Simulation summary

Ni_4/W₂N(001), tetragonal β-Mo₂N prototype, unterminated (lowest-energy 3D or upright configuration) was studied in GGA-PBEsol (remark: the surface is metastable, as it has a lower form), where its shortest Ni-Ni internuclear distance in the cluster equals 2.25 Å, its distance to the nearest surface N atom equals 1.86 Å, its total Bader charge of the cluster equals -0.40 e, its net Hirshfeld spin moment of the cluster equals 0.6 μ_B and its binding energy of the cluster to the surface, relative to the free cluster in the same frozen geometry (positive if bound) equals 9.79 eV.

Ni cluster with 4 atoms on Ag(111) (lowest-energy 2D structure, lying flat) was studied in r²SCAN+rVV10, where its shortest Ni-Ni internuclear distance in the cluster equals 2.32 Å, its distance to the nearest surface Ag atom equals 2.53 Å, its total Bader charge of the cluster equals 0.19 e, its net Hirshfeld spin moment of the cluster equals 3.9 μ_B and its binding energy of the cluster to the surface, relative to the free cluster in the same frozen geometry (positive if bound) equals 6.13 eV.

Within r²SCAN+rVV10, Ni_2 cluster on Si(111):H with each top-layer Si atom bonded to one H (lowest-energy structure found, surface reactions included) (remark: it reacts with the surface, and a lower structure may well be missing) is found to have a shortest Ni-Ni internuclear distance in the cluster of 2.56 Å, a distance to the nearest surface H atom of 1.65 Å, a total Bader charge of the cluster of -0.33 e, a net Hirshfeld spin moment of the cluster of 0.0 μ_B and a binding energy of the cluster to the surface, relative to the free cluster in the same frozen geometry (positive if bound) of 5.87 eV.

a 6-atom Ni cluster on monolayer 1T-HfS2 (lowest heaped or upright form) was studied in r²SCAN+rVV10, where its shortest Ni-Ni internuclear distance in the cluster equals 2.41 Å, its distance to the nearest surface S atom equals 1.99 Å, its total Bader charge of the cluster equals 0.90 e, its net Hirshfeld spin moment of the cluster equals 0.0 μ_B and its binding energy of the cluster to the surface, relative to the free cluster in the same frozen geometry (positive if bound) equals 10.68 eV.

a 4-atom Ni cluster on monolayer WS2 (lowest flat-lying form) was studied in r²SCAN+rVV10, where its shortest Ni-Ni internuclear distance in the cluster equals 2.98 Å, its distance to the nearest surface S atom equals 2.05 Å, its total Bader charge of the cluster equals 1.28 e, its net Hirshfeld spin moment of the cluster equals 0.0 μ_B and its binding energy of the cluster to the surface, relative to the free cluster in the same frozen geometry (positive if bound) equals 8.61 eV.

Within r²SCAN+rVV10, Ni_5 cluster on the clean GaN(10-10) surface (lowest-energy 2D structure, lying flat) is found to have a shortest Ni-Ni internuclear distance in the cluster of 2.29 Å, a distance to the nearest surface N atom of 1.85 Å, a total Bader charge of the cluster of 0.76 e, a net Hirshfeld spin moment of the cluster of 3.9 μ_B and a binding energy of the cluster to the surface, relative to the free cluster in the same frozen geometry (positive if bound) of 10.42 eV.

a 4-atom nickel cluster on the bare (0001) face of β-Si₃N₄ (lowest-energy 2D structure, lying flat) was studied in r²SCAN+rVV10 (remark: the surface is metastable, as it has a lower form), where its shortest Ni-Ni internuclear distance in the cluster equals 2.38 Å, its distance to the nearest surface N atom equals 1.88 Å, its total Bader charge of the cluster equals 1.21 e, its net Hirshfeld spin moment of the cluster equals 3.3 μ_B and its binding energy of the cluster to the surface, relative to the free cluster in the same frozen geometry (positive if bound) equals 12.30 eV.

Within GGA-PBEsol, Ni cluster with 6 atoms on Ti(0001) (lowest-energy 3D or upright configuration) (remark: the program warned about an electronic state; the slab's magnetism may be an artefact) is found to have a shortest Ni-Ni internuclear distance in the cluster of 2.43 Å, a distance to the nearest surface Ti atom of 2.21 Å, a net Hirshfeld spin moment of the cluster of 0.0 μ_B and a binding energy of the cluster to the surface, relative to the free cluster in the same frozen geometry (positive if bound) of 18.60 eV.